Simulation summary

## AlP (F-43m) with 6.25% of the P atoms replaced by S (1.5×10²¹ cm⁻³), periodically repeated neutral dopants, lattice constants fixed at the undoped r2SCAN values
r2SCAN results
remark: the same calculation in HSE06 missed its lab check
spin-orbit-induced relative change in m*_opt of the undoped host at equivalent rigid-band electron doping: 0.0 %

## clean (110) surface of molybdenum, surface Mo atom (bonded to 10 Mo, and to 2 C and Hf of the adsorbate; 0.3 Å above the adsorbate-free surface's top heavy atom) beside intact adsorbed HfCp(NMe2)3, adsorbed at a surface density of 0.89 × 10¹⁴ per cm²
r²SCAN ΔSCF on r²SCAN+rVV10 geometries results
remark: its lab check passed, but had no case like this; partly dissociated, with a bond stretched by over 18%
Mo 3d5/2 binding energy (referenced to the Fermi level, calibrated to one measured line): 228.05 eV
Mo 3d5/2 relative binding energy (substrate line set to zero): 0.16 eV
Mo 3d5/2 initial-state shift vs. the substrate line: 0.29 eV
final-state term of ΔE_B(Mo 3d5/2) relative to the substrate peak: -0.13 eV

## formation of the neutral aqueous complex [HfF4(H2O)4] from [HfF3(H2O)5]⁺ and F⁻ with release of H2O
DLPNO-CCSD(T)/CBS//B3LYP-D4 plus ωB97M-V/SMD solvation with no outer waters results
remark: the same calculation in ωB97M-V/SMD missed its lab check; the method's mean absolute error on like measurements is 9.5 log units; a structure keeps a stray imaginary mode
log10 of the complex formation constant at 25 °C: 21.2

## TS of the protolysis SiHCl(NH2)2(g) + NH3(g) → SiH(NH2)3(g) + HCl(g), step 2 of the 2-step path with 2S+1 = 1
ωB97X-D3(BJ) results
magnitude of the imaginary vibrational frequency: 494 cm⁻¹
Hirshfeld charge of the first reactant fragment: -0.18 e

## amorphous oxide with a metal composition of In:Ga:Zn = 2:3:1, Zn atom (bonded to 4 O at 1.96 to 2.02 Å), defect-free, melt-quenched sample 3
r2SCAN results
remark: such values missed their lab check; a learned potential made the glass
QCC C_Q for Zn-67: 19.6 MHz
asymmetry parameter η of the electric field gradient tensor: 0.85

## an O vacancy near the interface of amorphous La2O3 on amorphous HfO2, 4.1 Å into the amorphous HfO2 from interface 2, at a site bonded to 3 Hf
HSE06 results
remark: one site in one model; this method missed its lab check
+1/0 CTL referenced to the VBM of amorphous La2O3: 3.15 eV
depth of the (+1/0) defect level below the conduction band edge of amorphous La2O3: 1.58 eV
+1/0 CTL referenced to the VBM of amorphous HfO2: 3.89 eV
depth of the (+1/0) defect level below the conduction band edge of amorphous HfO2: 1.66 eV

## initially bare Al(111), then modified (added O: 10.9 per nm²), recoil ejection of O from the surface, kick along the outward normal to the O atom, which has 3 O-Al bonds to the surface and lies 0.02 Å below the highest atom, 0.83 nm² cell at 0 K
r²SCAN molecular dynamics results
remark: this method missed its lab check on differences between elements' cohesive energies
minimum recoil energy for ejection: 10.6 eV
ratio of threshold recoil energy to frozen-atom removal energy: 1.25

## an antiparallel bilayer of MgBr2 sliding from AbC AcB to AbC BaC stacking, sites lettered from the bottom, anions in capitals
r²SCAN+rVV10 results
remark: not checked against measurements
2D stiffness coefficient C11 of a single layer: 40.3 N/m
2D stiffness coefficient C12 of a single layer: 10.3 N/m

## MoP (P-6m2), free-standing 1.91 nm diameter [2-1-10] nanowire, 64 atoms per repeat, as Mo32P32
PBEsol on rescaled r²SCAN geometries results
remark: not checked against measurements
per-atom excess energy E_exc vs. bulk (0 K): 0.484 eV/atom
excess energy normalized by the nominal surface area at 0 K: 2.60 J/m²

## low-cristobalite SiO2(101) with 4.9 single silanol groups per square nanometre, reaction O-H* + Cu(hfac)2 → O-Cu(hfac)* + Hhfac (first ligand exchange), periodic surface cell, 1.63 nm²
r²SCAN+rVV10 results
remark: crowded by its periodic images; the saddle may be that of another motion
ΔE_ZPE of the intrinsic activation barrier (adsorbed state → TS): 0.01 eV
ΔZPE of the transition state relative to the separated reactants: 0.01 eV

## tungsten (Pm-3n, #223), C–vacancy complex, energetically preferred W site, 6 W in the coordination shell of C
r2SCAN results
remark: rough, from a coarse k-mesh
relaxation volume ΔV_rel: -5.2 Å^3

## amorphous In-Ga-Zn oxide (In:Ga:Zn = 1:3:6), O atom (bonded to 1 Ga and 3 Zn; to 1 Ga and 2 Zn without the defect; 2.46 Å from the defect) at interstitial H (charge -1; as H on metal; nearest metals Zn at 1.7 Å, Ga at 1.7 Å, Zn at 2.5 Å, Zn at 2.9 Å and Zn at 3.1 Å)
HSE06 on r²SCAN geometries results
remark: such values missed their lab check; a learned potential made the glass; usually not the lowest form at this charge
NQCC C_Q for ¹⁷O: 3.04 MHz

## luzonite Ga3AlAs4 (P-43m), interstitial Si, an ordered alloy
DD-RSH-CAM results
remark: a charge may not be stable; a lower state may be missing; the guest may have taken a host atom's site; a further charge may be stable; this method missed its lab check
maximum stable charge state: 4 e

## rhodium aluminide (Pm-3m, #221), vacancy-mediated Co diffusion, substituting for Rh, as a complex with a vacant Rh site
PBEsol on r²SCAN geometries results
remark: the same calculation in r2SCAN missed its lab check; an upper bound
E_a for diffusion at constant c_v: 3.49 eV

## amorphous oxide with a metal composition of In:Ga:Zn = 2:1:3, Zn atom (bonded to 4 O; 2.08 Å from the defect) at an O vacancy (charge 0; the missing O was bonded to 1 Ga and 2 Zn; nearest metals Ga at 1.4 Å, Zn at 1.5 Å, Zn at 2.1 Å, Zn at 3.1 Å and In at 3.5 Å)
r2SCAN results
remark: not checked against measurements; a learned potential made the glass; with the core hole its sign may differ
initial-state Zn 1s core-level shift (CLS) from the mean Zn binding energy in the defect-free film: 0.46 eV
initial-state zinc 1s core-electron binding energy minus that of the same atom without the defect: 0.66 eV

## bare θ-TaN(0001), ending in Ta, ordered monolayer of the carboxylic acid C11H5F17O2 (R-COOH → RCOO* + ½ H2, R = 1H,1H,2H,2H-perfluorodecyl), 3.84 molecules per nm², 2 per cell
r²SCAN+rVV10 on rev-vdW-DF2 geometries results
remark: not checked against measurements; the uncoated surface has a lower, rebuilt form; a carboxylate has bent over, and binds through its carbon too
ΔE_rxn per molecule (vs uncoated surface + gas, negative if favourable): -4.23 eV